First-principles data

CoRu₅NbTa (space group Immm), uniaxial strain ε = -3% along [100]
functional: PBE
cell volume per atom: 14.2 Å3/atom